DFT results

The reaction Ge-Se + HCl → Ge-Cl + H-Se of one molecule with one Ge-Se bond in GeSe2 in non-crystalline form (scissile bond of 2.4 Å chosen to give a low-energy product, attacked Ge center 4-fold coordinated by Se, departing Se 2-fold by Ge with a bond angle of 79°) was studied in rev-vdW-DF2 on r²SCAN+rVV10 geometries (remark: not checked against measurements; a learned potential made the glass), where its initial-state energy (molecule next to the bond) referenced to the free gas and the bare glass equals -0.44 eV.

The reaction Si-C + H2 → Si-H + H-C of one molecule with one Si-C bond in hydrogenated amorphous SiCN with 21 atomic percent hydrogen (simulated as Si46N32C26H28) (at a typical Si–C linkage of 1.91 Å, target Si bonded to 2 N and 2 C, leaving C to 1 H and 3 Si, with Si–C–X angles of 97°, 112° and 127°) was studied in rev-vdW-DF2 on r²SCAN+rVV10 geometries (remark: not checked against measurements; the glass is a bond-switching model; this glass's gap and easiest reactions may be those of defects), where its initial-state energy (molecule next to the bond) referenced to the free gas and the bare glass equals -0.07 eV.

Within rev-vdW-DF2 on r²SCAN+rVV10 geometries, the reaction Si-O + CH3OH → Si-OCH3 + H-O of one molecule with one Si-O bond in Si30C10O55H30 supercell representing OSG (SiCOH) with 1 terminal methyl per 3 Si (for one representative 1.6 Å Si–O bond, attacked Si coordinated by 4 O, leaving O by 2 Si, Si–O–Si angle 147°) (remark: not checked against measurements; the glass is a bond-switching model) is found to have an initial-state energy (molecule next to the bond) referenced to the free gas and the bare glass of -0.28 eV.

The reaction Si-C + H2S → Si-SH + H-C of one molecule with one Si-C bond in H-containing amorphous SiOCN (11 at.% H, simulated as Si40O40N18C10H14) (at one 1.98 Å Si–C bond chosen for both a low-energy transition state and a low-energy product, with the attacked Si bonded to 2 O, 1 N and 1 C and the leaving C bonded to 2 H and 2 Si at 97°, 109° and 140° to the bond) was studied in r²SCAN on r²SCAN+rVV10 geometries (remark: not checked against measurements; the glass is a bond-switching model; includes a lasting rearrangement of the glass), where its initial-state energy (molecule next to the bond) referenced to the free gas and the bare glass equals 0.47 eV.

The reaction As-As + HCl → As-Cl + H-As of one molecule with one As-As bond in amorphous As2Se3 (at one 2.48 Å bond picked as typical, with the attacked As bonded to 2 Se and 1 As, and the leaving As to 2 Se and 1 As at angles of 97° and 102° to the bond) was studied in PBE0-D3(BJ) on r²SCAN+rVV10 geometries (remark: not checked against measurements; a learned potential made the glass), where its initial-state energy (molecule next to the bond) referenced to the free gas and the bare glass equals -0.26 eV.

Within r²SCAN+rVV10, the reaction Al-O + HBr → Al-Br + H-O of one molecule with one Al-O bond in Al2SiO5 in non-crystalline form (one typical bond, r = 1.81 Å, θ(Al–O–Al) = 110°/115° to it, nearest neighbors of attacked Al: 4 O, of leaving O: 3 Al) (remark: not checked against measurements; a learned potential made the glass; the search is unsure in glasses with a metal) is found to have an initial-state energy (molecule next to the bond) referenced to the free gas and the bare glass of 1.84 eV.

The reaction Sn-O + HBr → Sn-Br + H-O of one molecule with one Sn-O bond in SnO2 in non-crystalline form (one typical bond, r = 2.05 Å, θ(Sn–O–Sn) = 102°/130° to it, nearest neighbors of attacked Sn: 6 O, of leaving O: 3 Sn) was studied in PBE0-D3(BJ) on r²SCAN+rVV10 geometries (remark: not checked against measurements; a learned potential made the glass; other bonds change too; the search is unsure in glasses with a metal; includes a lasting rearrangement of the glass), where its initial-state energy (molecule next to the bond) referenced to the free gas and the bare glass equals 4.40 eV.

Within PBE0-D3(BJ) on r²SCAN+rVV10 geometries, the reaction Si-O + H2 → Si-H + H-O of one molecule with one Si-O bond in Hf2Si2O5N2 in non-crystalline form (1.61 Å Si–O bond, the one site taken for a low TS, attacked Si neighbours 3 O and 1 N, leaving O neighbours 1 Si and 1 Hf, 97° to the bond) (remark: not checked against measurements; a learned potential made the glass; other bonds change too; the search is unsure in glasses with a metal) is found to have an initial-state energy (molecule next to the bond) referenced to the free gas and the bare glass of 0.41 eV.